{"compound": "clean W(110) surface", "system": "reaction Hf(NMe2)4 → C8H23HfN4* + H* (by C-H scission; Hf(NMe2)4 = tetrakis(dimethylamido)hafnium) at a full inhibitor layer of iodoethane (bound by EtI → C2H4* + I* + ½ H2; 2.7 per nm²), less one molecule per cell,, 1.48 nm² cell", "method": "r2SCAN+rVV10", "remark": "the inhibitors move aside, over an unknown barrier; the reference layer relaxed to a lower form", "reacting C–H bond distance at the saddle point [Å]": 1.41, "reacting H–W bond distance at the saddle point [Å]": 1.79, "reacting C–W bond distance at the saddle point [Å]": 2.38}
{"compound": "clean Ru(0001) surface", "system": "reaction Hf(MeCp)2Me(OMe) → C14H19HfO* + H* (by C-H scission; Hf(MeCp)2Me(OMe) = methoxo(methyl)bis(methylcyclopentadienyl)hafnium) at a full inhibitor layer of acetylacetone (enol) (bound by Hacac → C5H7O2* + ½ H2; 2.5 per nm²), 1.57 nm² cell", "method": "r2SCAN+rVV10", "reacting C–H bond distance at the saddle point [Å]": 1.67, "reacting H–Ru bond distance at the saddle point [Å]": 1.69, "reacting C–Ru bond distance at the saddle point [Å]": 2.36}